PET-OMat-S (machine-learned potential) gives Hg3AsPCl2 (space group No. 1) (remark: doubtful: it includes the strain energy of another functional's geometry) an enthalpy of mixing ΔH_mix from the P-1 end members Hg3As2Cl2 and Hg3P2Cl2 of 4.287 meV/atom.